Calculated properties

Within r2SCAN+U, BaCo4Sb2O12 (I4/m) (at 300 K) is found to have a κ_L along a in a single 100 nm grain of 4.9 W/m·K, a single-grain lattice thermal conductivity κ_l (b axis, 100 nm grain) of 4.9 W/m·K and a lattice thermal conductivity along the c axis within a single 100 nm grain of 11 W/m·K.
clinopyroxene CaMnSi2O6 (evaluated at temperature T = 300 K) was studied in r2SCAN+U, where its κ_L along a in a single 100 nm grain equals 3.3 W/m·K, its single-grain lattice thermal conductivity κ_l (b axis, 100 nm grain) equals 2.9 W/m·K and its lattice thermal conductivity along the c axis within a single 100 nm grain equals 6.5 W/m·K.
Within r2SCAN+rVV10, orthorhombic Y2Te3 (yttrium telluride) (Fddd) (evaluated at temperature T = 300 K) is found to have a κ_L along a in a single 100 nm grain of 1.5 W/m·K, a single-grain lattice thermal conductivity κ_l (b axis, 100 nm grain) of 1.8 W/m·K and a lattice thermal conductivity along the c axis within a single 100 nm grain of 1.5 W/m·K.
Within r2SCAN, monoclinic SrCa5S6 (strontium calcium sulfide) (C2/m) (evaluated at temperature T = 600 K) is found to have a κ_L along a in a single 100 nm grain of 3.3 W/m·K, a single-grain lattice thermal conductivity κ_l (b axis, 100 nm grain) of 3.1 W/m·K and a lattice thermal conductivity along the c axis within a single 100 nm grain of 3.5 W/m·K.
Within r2SCAN, alpha-AgSbS2 (C2/c) (evaluated at temperature T = 300 K) is found to have a κ_L along a in a single 100 nm grain of 0.69 W/m·K, a single-grain lattice thermal conductivity κ_l (b axis, 100 nm grain) of 0.47 W/m·K and a lattice thermal conductivity along the c axis within a single 100 nm grain of 0.68 W/m·K.
rhombohedral Zn3ScAlO6 (zinc scandium aluminum oxide) (R3m) (evaluated at temperature T = 600 K) was studied in r2SCAN, where its κ_L along a in a single 100 nm grain equals 8.9 W/m·K, its single-grain lattice thermal conductivity κ_l (b axis, 100 nm grain) equals 8.9 W/m·K and its lattice thermal conductivity along the c axis within a single 100 nm grain equals 2.7 W/m·K.
trigonal BaCa2P2 (barium calcium phosphide) (P-3m1) (evaluated at temperature T = 600 K) was studied in r2SCAN+rVV10, where its κ_L along a in a single 100 nm grain equals 1.7 W/m·K, its single-grain lattice thermal conductivity κ_l (b axis, 100 nm grain) equals 1.7 W/m·K and its lattice thermal conductivity along the c axis within a single 100 nm grain equals 1.2 W/m·K.
orthorhombic SrGa2S4 (strontium gallium sulfide) (Fddd) (evaluated at temperature T = 600 K) was studied in r2SCAN, where its κ_L along a in a single 100 nm grain equals 1.4 W/m·K, its single-grain lattice thermal conductivity κ_l (b axis, 100 nm grain) equals 1.3 W/m·K and its lattice thermal conductivity along the c axis within a single 100 nm grain equals 0.75 W/m·K.
orthorhombic Al4SnS7 (aluminum tin sulfide) (Pmn21) (evaluated at temperature T = 300 K) was studied in r2SCAN, where its κ_L along a in a single 100 nm grain equals 1.5 W/m·K, its single-grain lattice thermal conductivity κ_l (b axis, 100 nm grain) equals 1.9 W/m·K and its lattice thermal conductivity along the c axis within a single 100 nm grain equals 2.7 W/m·K.
Within r2SCAN, rhombohedral CsIO3 (R3m) (evaluated at temperature T = 300 K) is found to have a κ_L along a in a single 100 nm grain of 1.0 W/m·K, a single-grain lattice thermal conductivity κ_l (b axis, 100 nm grain) of 1.0 W/m·K and a lattice thermal conductivity along the c axis within a single 100 nm grain of 0.85 W/m·K.
Within r2SCAN+rVV10, beta-GaSe (evaluated at temperature T = 600 K) is found to have a κ_L along a in a single 100 nm grain of 6.9 W/m·K, a single-grain lattice thermal conductivity κ_l (b axis, 100 nm grain) of 6.9 W/m·K and a lattice thermal conductivity along the c axis within a single 100 nm grain of 0.51 W/m·K.
Within r2SCAN+rVV10, orthorhombic Sr5Sn2P6 (strontium tin phosphide) (Pbam) (evaluated at temperature T = 600 K) is found to have a κ_L along a in a single 100 nm grain of 0.97 W/m·K, a single-grain lattice thermal conductivity κ_l (b axis, 100 nm grain) of 0.96 W/m·K and a lattice thermal conductivity along the c axis within a single 100 nm grain of 1.9 W/m·K.
Within r2SCAN, tetragonal LiNdTiO4 (lithium neodymium titanium oxide) (P4/nmm) (evaluated at temperature T = 300 K) is found to have a κ_L along a in a single 100 nm grain of 5.0 W/m·K, a single-grain lattice thermal conductivity κ_l (b axis, 100 nm grain) of 5.0 W/m·K and a lattice thermal conductivity along the c axis within a single 100 nm grain of 3.0 W/m·K.
Within r2SCAN, GdS2 (P21/c) (at 600 K) is found to have a κ_L along a in a single 100 nm grain of 1.1 W/m·K, a single-grain lattice thermal conductivity κ_l (b axis, 100 nm grain) of 1.3 W/m·K and a lattice thermal conductivity along the c axis within a single 100 nm grain of 1.3 W/m·K.
NbS2Cl2 (C2/m) (at 600 K) was studied in r2SCAN+rVV10, where its κ_L along a in a single 100 nm grain equals 2.7 W/m·K, its single-grain lattice thermal conductivity κ_l (b axis, 100 nm grain) equals 4.1 W/m·K and its lattice thermal conductivity along the c axis within a single 100 nm grain equals 0.73 W/m·K.
rhombohedral PbSb2Te4 (R-3m) (evaluated at temperature T = 300 K) was studied in r2SCAN+rVV10, where its κ_L along a in a single 100 nm grain equals 1.1 W/m·K, its single-grain lattice thermal conductivity κ_l (b axis, 100 nm grain) equals 1.1 W/m·K and its lattice thermal conductivity along the c axis within a single 100 nm grain equals 0.39 W/m·K.
rhombohedral Mn3GaVSe8 (manganese gallium vanadium selenide) (R3m) (evaluated at temperature T = 300 K) was studied in r2SCAN (remark: metallic, and in good metals electrons carry most of the heat; the lattice part leaves out scattering by electrons, so may be too high), where its κ_L along a in a single 100 nm grain equals 1.1 W/m·K, its single-grain lattice thermal conductivity κ_l (b axis, 100 nm grain) equals 1.1 W/m·K and its lattice thermal conductivity along the c axis within a single 100 nm grain equals 1.2 W/m·K.
Ca5Si2N6 (C2/c) (at 600 K) was studied in r2SCAN, where its κ_L along a in a single 100 nm grain equals 1.7 W/m·K, its single-grain lattice thermal conductivity κ_l (b axis, 100 nm grain) equals 1.4 W/m·K and its lattice thermal conductivity along the c axis within a single 100 nm grain equals 1.6 W/m·K.
monoclinic Cu2HgSiTe3Se (Cm) (evaluated at temperature T = 300 K) was studied in r2SCAN+rVV10, where its κ_L along a in a single 100 nm grain equals 1.2 W/m·K, its single-grain lattice thermal conductivity κ_l (b axis, 100 nm grain) equals 1.1 W/m·K and its lattice thermal conductivity along the c axis within a single 100 nm grain equals 0.97 W/m·K.
Within r2SCAN+U, O3-type KCrO2 (evaluated at temperature T = 600 K) is found to have a κ_L along a in a single 100 nm grain of 10 W/m·K, a single-grain lattice thermal conductivity κ_l (b axis, 100 nm grain) of 10 W/m·K and a lattice thermal conductivity along the c axis within a single 100 nm grain of 4.4 W/m·K.
Within r2SCAN, monoclinic Mg2PdF8 (magnesium palladium fluoride) (C2/m) (evaluated at temperature T = 600 K) is found to have a κ_L along a in a single 100 nm grain of 2.1 W/m·K, a single-grain lattice thermal conductivity κ_l (b axis, 100 nm grain) of 3.0 W/m·K and a lattice thermal conductivity along the c axis within a single 100 nm grain of 2.5 W/m·K.
Within r2SCAN, trigonal CaZn2N2 (calcium zinc nitride) (P-3m1) (evaluated at temperature T = 300 K) is found to have a κ_L along a in a single 100 nm grain of 6.3 W/m·K, a single-grain lattice thermal conductivity κ_l (b axis, 100 nm grain) of 6.3 W/m·K and a lattice thermal conductivity along the c axis within a single 100 nm grain of 5.4 W/m·K.
rhombohedral Sr3ErRhO6 (strontium erbium rhodium oxide) (R-3c) (evaluated at temperature T = 300 K) was studied in r2SCAN, where its κ_L along a in a single 100 nm grain equals 3.1 W/m·K, its single-grain lattice thermal conductivity κ_l (b axis, 100 nm grain) equals 3.1 W/m·K and its lattice thermal conductivity along the c axis within a single 100 nm grain equals 5.5 W/m·K.
monoclinic Ta3SBr7 (Cm) (evaluated at temperature T = 600 K) was studied in r2SCAN+rVV10, where its κ_L along a in a single 100 nm grain equals 2.1 W/m·K, its single-grain lattice thermal conductivity κ_l (b axis, 100 nm grain) equals 2.1 W/m·K and its lattice thermal conductivity along the c axis within a single 100 nm grain equals 1.2 W/m·K.
ZnFe(CO3)2 (P-1) (at 600 K) was studied in r2SCAN+U, where its κ_L along a in a single 100 nm grain equals 2.9 W/m·K, its single-grain lattice thermal conductivity κ_l (b axis, 100 nm grain) equals 2.9 W/m·K and its lattice thermal conductivity along the c axis within a single 100 nm grain equals 2.5 W/m·K.
Within r2SCAN, MgZnGe2O6 (C2/c) (at 300 K) is found to have a κ_L along a in a single 100 nm grain of 3.3 W/m·K, a single-grain lattice thermal conductivity κ_l (b axis, 100 nm grain) of 2.6 W/m·K and a lattice thermal conductivity along the c axis within a single 100 nm grain of 4.8 W/m·K.
monoclinic NbV3O8 (niobium vanadium oxide) (Cm) (evaluated at temperature T = 300 K) was studied in r2SCAN+U, where its κ_L along a in a single 100 nm grain equals 3.6 W/m·K, its single-grain lattice thermal conductivity κ_l (b axis, 100 nm grain) equals 6.0 W/m·K and its lattice thermal conductivity along the c axis within a single 100 nm grain equals 3.4 W/m·K.
tetragonal SrLaGaO4 (strontium lanthanum gallium oxide) (I4mm) (evaluated at temperature T = 300 K) was studied in r2SCAN, where its κ_L along a in a single 100 nm grain equals 2.9 W/m·K, its single-grain lattice thermal conductivity κ_l (b axis, 100 nm grain) equals 2.9 W/m·K and its lattice thermal conductivity along the c axis within a single 100 nm grain equals 2.5 W/m·K.
Ba3Ga2Ge4O14 (P321) (at 300 K) was studied in r2SCAN, where its κ_L along a in a single 100 nm grain equals 2.3 W/m·K, its single-grain lattice thermal conductivity κ_l (b axis, 100 nm grain) equals 2.3 W/m·K and its lattice thermal conductivity along the c axis within a single 100 nm grain equals 3.2 W/m·K.
Within r2SCAN, SrCaB5O9Cl·H2O (P1) (at 300 K) is found to have a κ_L along a in a single 100 nm grain of 1.9 W/m·K, a single-grain lattice thermal conductivity κ_l (b axis, 100 nm grain) of 1.7 W/m·K and a lattice thermal conductivity along the c axis within a single 100 nm grain of 1.8 W/m·K.
monoclinic BaMnSi2S6 (C2/c) (evaluated at temperature T = 300 K) was studied in r2SCAN, where its κ_L along a in a single 100 nm grain equals 0.97 W/m·K, its single-grain lattice thermal conductivity κ_l (b axis, 100 nm grain) equals 0.78 W/m·K and its lattice thermal conductivity along the c axis within a single 100 nm grain equals 1.5 W/m·K.
CsCoF3 (C2/m) (at 300 K) was studied in r2SCAN+U, where its κ_L along a in a single 100 nm grain equals 1.3 W/m·K, its single-grain lattice thermal conductivity κ_l (b axis, 100 nm grain) equals 1.3 W/m·K and its lattice thermal conductivity along the c axis within a single 100 nm grain equals 1.8 W/m·K.